Crystal; Symmetry; Case; Method; Remark; Result
HfPtSi; Pnma, no. 62; Bi(Hf), 1 of 8 replaced; optPBE-vdW; -; calculated gap between the highest occupied and lowest unoccupied levels 0.000 eV
CoSn; P63/mmc, no. 194; (10-10) face, 13.3 Å thick film; r2SCAN; -; E_vac − EF 4.31 eV
RhNiCu2Al4; Amm2, no. 38; neutral Vac(Rh), 32-atom cell, chemical potentials of the pure elements; HSE06; doubtful: it includes the strain energy of another functional's geometry; energy of formation 2.41 eV
V9Ir; C2/m, no. 12; -; r²SCAN+rVV10; -; heat of formation -0.25 eV per atom
ordered Mg0.4Zn0.6S0.2Se0.8; R3m, no. 160; (11-20) face, 6.0 Å thick film; HSE06; -; ionization energy 6.46 eV
VPd3; Pm-3m; -; HSEsol; -; "average DOS within approximately ±0.4 eV of the Fermi level 0.479 states/eV per atom; spin polarisation in the vicinity of the Fermi level 19.85 %; largest single-site spin moment (m_max) 2.075 μB"
Ag7Cu; I4/mmm, no. 139; neutral Cu(i), cell size N_atoms = 32; WC; -; average DOS within approximately ±0.4 eV of the Fermi level 0.274 states/eV per atom
ordered MoSe1.25Te0.75; P1, no. 1; P(Te) (site 1 of 3), 1 of 6 replaced; r²SCAN+D3(BJ); -; "lattice constant a 3.376 Å; unit cell dimension b 5.852 Å; unit-cell parameter c 13.59 Å; ⟨d⟩ from the doped site to its 3 NNs 2.407 Å; relative change in volume per atom -2.655 %"